DFT results

Ir(CH2CHCH)(CO)3* → Ir(CO)3* + CH2CHCH* on Ir(100)
functional: harmonic transition-state theory on rev-vdW-DF2
remark: this method missed its lab check on barriers
log10 of the forward rate constant in s⁻¹ (200 °C): 11.3
log10 of the forward rate constant in s⁻¹ (300 °C): 11.6
log10 of the forward rate constant in s⁻¹ (400 °C): 11.7
log10 of the backward rate constant in s⁻¹ (300 °C, per site at unit coverages): 7.8

the reaction MoOF4* → MoOF3* + F* on Mo(110) precovered with 10.7 H per nm², 1.12 nm² cell
functional: harmonic transition-state theory on rev-vdW-DF2
remark: this method missed its lab check on clean surfaces' barriers; the saddle is mainly another motion than the bond's breaking; may be too fast, as any rise to the separated fragments isn't counted
log10 of the forward rate constant in s⁻¹ (200 °C): 9.1
log10 of the forward rate constant in s⁻¹ (300 °C): 9.9
log10 of the forward rate constant in s⁻¹ (400 °C): 10.4
log10 of the reaction probability per collision from the gas (300 °C, if the layer doesn't block it): 0.0

dissociation of adsorbed HCHO into CH2* and O* on Ru(0001) bearing 1.3 hexafluoroacetylacetonate per nm², 1.59 nm² cell, hfac: hexafluoroacetylacetonate
functional: harmonic transition-state theory on rev-vdW-DF2
remark: this method missed its lab check on clean surfaces' barriers
log10 of the forward rate constant in s⁻¹ (200 °C): 4.7
log10 of the forward rate constant in s⁻¹ (300 °C): 6.2
log10 of the forward rate constant in s⁻¹ (400 °C): 7.3
log10 of the backward rate constant in s⁻¹ (300 °C, per site at unit coverages): -5.6

reaction Rh(CH2CHCHCH2)(Cp)* → Rh(cyclo[CCHCHCHCH])(CH2CHCHCH2)* + H* on Rh(111) precovered with 5.7 NH per nm², 1.57 nm² cell
functional: harmonic transition-state theory on RPBE//rev-vdW-DF2
remark: an adsorbate's ring lies on the surface, and has nearly left its metal; an adsorbed state may be short-lived; may be too fast, as any rise to the separated fragments isn't counted; the reactant is unbound in this method, so this means little
log10 of the forward rate constant in s⁻¹ (200 °C): 8.1
log10 of the forward rate constant in s⁻¹ (300 °C): 8.9
log10 of the forward rate constant in s⁻¹ (400 °C): 9.6